MACE-MPA-0 (machine-learned potential) run on Gd2Zn2In (P4/mbm) (remark: without LO-TO splitting) finished: highest Γ-point phonon frequency = 175 cm⁻¹